Sr2ZnGa (Fm-3m)
functional: DFT-r2SCAN
Re εr at 633 nm wavelength: -5.7
imaginary part of the dielectric function at 633 nm: 14

Rh2TiGa (I4/mmm)
functional: DFT-r2SCAN
Re εr at 633 nm wavelength: 16
imaginary part of the dielectric function at 633 nm: 23